{"formula": "KCd2InSn", "sg": "P4/nmm", "xc": "r²SCAN", "formation energy [eV per atom]": -0.18}
{"formula": "Cr3V2S6Cl2", "sg": "P-3m1", "xc": "r²SCAN", "volume [Å³ per atom]": 18.0}